DFT results

With HSE06, we obtain for antimony on the gallium site in luzonite-type Ga$_{0.75}$Al$_{0.25}$As (alloy with an ordered atomic arrangement) a nearest-neighbor Sb-As distance (charge state +2) of 2.59 Å and a Sb off-site displacement, q = +2 of 0.00 Å.